When BiSSc3Se [No. 59] (2/2 superlattice) is calculated with DFT-PBEsol, the density of states within about 0.4 eV of the Fermi level is 0.518 states/eV per atom.

When Ag3Ba4Cu3 [No. 11] (2/2 superlattice) is calculated with DFT-r2SCAN, the calculated band gap is 0.00 eV.

We ran DFT-PBEsol on C2CdN4Zn [No. 164] (3/3 superlattice) and found that its extinction coefficient at 193 nm is 1.359, its long-wavelength refractive index (mean over directions) is 2.182 and its birefringence (extraordinary less ordinary index) is 0.798.

When Ag4Ba2GeSiZn2 [No. 25] (1/1 superlattice) is calculated with DFT-PBEsol, the volume is 22.1 Å³/atom.

When dizirconium carbide [No. 164] is calculated with DFT-r2SCAN, the density is 6.164 g/cm³, the mean distance to the nearest neighbour is 2.303 Å, the lattice constant a is 3.331 Å, the lattice constant c is 5.452 Å and the mean distance from Zr to its 3 nearest neighbours is 2.303 Å.

When CHf3NZr3 [No. 149] (2/2 superlattice) is calculated with DFT (LDA) (remark: doubtful: it includes the strain energy of another functional's geometry), the energy of formation is -0.77 eV/atom.

When CuNi2Sn [No. 38] is calculated with DFT-r2SCAN, the density of states within about 0.4 eV of the Fermi level is 0.554 states/eV per atom.

When SrMg2AsP [Cmme] (2 + 2 superlattice) is calculated with DFT-PBEsol, the volume is 22.9 Å³/atom.